Simulation summary

hybrid DFT (HSE06) gives BeCl₃Rb (space group Cmc2₁, no. 36) (+1.6% uniaxial strain along [001]) a calculated minimum direct band gap of 6.790 eV.